Computed values

* HfRuCuSi2 (#119): HSE06 hybrid DFT E_f -0.60 eV atom⁻¹
* Nb2PtPd (#139): DFT (PBEsol) E_f -0.51 eV atom⁻¹